PBEsol on r2SCAN+rVV10 geometries predicts that a slab model of the tetragonal HfO2 (100) surface (P42/nmc, free-standing, 8 cation layers) (NH3 adsorbed on both surfaces at 3 per 37 Å² each, indexed to lattice parameters 3.6, 3.6 and 5.2 Å) (remark: not checked against measurements) has a specific surface energy (mean of both faces, relative to the crystal and free NH3 at 0 K) of 0.21 J m⁻², an E_form from bulk monoclinic P21/c and free molecular NH3 at 0 K of 195.2 meV per cation and a relative energy of the parent bulk polymorph, referenced to bulk monoclinic P21/c of 134.8 meV per cation.
one-shot HSE06 on r2SCAN+rVV10 orbitals and geometries predicts that a free-standing (100) film of 6 cation layers cut from polar orthorhombic (Pca21) Hf0.5Zr0.5O2 (polar axis c, Hf and Zr in alternate planes, with 1 × (O replaced by NH) on each face per 26 Å² cell) (remark: not checked against measurements) has a specific surface energy (mean of both faces, relative to the crystal and free NH3 and H2O at 0 K) of 2.09 J m⁻², a relative energy (references: monoclinic P21/c bulk, free NH3 and free H2O, 0 K) of 621.5 meV per cation, a relative energy of the parent bulk polymorph, referenced to bulk monoclinic P21/c of 66.1 meV per cation and a reaction energy relative to the bare film per O replaced by NH, with NH3 consumed and H2O released (negative if favorable) of 1.022 eV.
PBEsol on r2SCAN+rVV10 geometries gives a free-standing (112) film of 6 cation layers cut from anatase (I41/amd) TiO2 (bare) (remark: not checked against measurements) a specific surface energy (mean of both faces) of 0.88 J m⁻² and an absolute vacuum-level difference between the two surfaces of 0.01 eV.
LDA on r2SCAN+rVV10 geometries predicts that an M-phase (P21/c) ZrO2 (-111) film with 8 layers of metal ions and vacuum on both sides (each surface carrying 4 added H2O per 44 Å²) (remark: the same calculation in r2SCAN+rVV10 missed its lab check) has a specific surface energy (mean of both faces, relative to the crystal and free H2O at 0 K) of -0.81 J m⁻² and a ΔE_ads per H2O vs. the bare slab (exothermic if negative) of -1.455 eV.